DFT results

Mg1 Ni1 O9 P2 Ti1 (Pnma)
functional: hybrid DFT (HSE06)
computed band gap: 4.54 eV

Br6 Li1 Sr1 U1 (P-31c)
functional: hybrid DFT (HSE06)
computed band gap: 3.24 eV

Br8 F1 Pu2 (C2/m)
functional: hybrid DFT (HSE06)
computed band gap: 0.00 eV

Cs5 F2 O4 Ru1 (Amm2)
functional: hybrid DFT (HSE06)
computed band gap: 1.77 eV

B1 Ca1 Lu1 O4 (Pnma)
functional: hybrid DFT (HSE06)
computed band gap: 6.09 eV

Co1 O5 Pu1 Sr1 (C2/c)
functional: r2SCAN+U
computed band gap: 0.71 eV

Au1 Ga4 Ir3 Y2 (P-4m2)
functional: DFT (r2SCAN)
computed band gap: 0.00 eV

Nb1 O6 Sr2 Ti1 (C2/m)
functional: hybrid DFT (HSE06)
computed band gap: 0.00 eV

C3H6ClN3O4 (Cmc2_1)
functional: GW (G0W0@r2SCAN)
computed band gap: 6.15 eV

Ag1 Al1 Hg2 Se4 (I-42m)
functional: hybrid DFT (HSE06)
computed band gap: 0.99 eV

Br2 Cl3 N1 Y4 (C2/m)
functional: hybrid DFT (HSE06)
computed band gap: 0.00 eV

Np1 Rb2 Sn1 Te4 (P2/m)
functional: hybrid DFT (HSE06)
computed band gap: 0.56 eV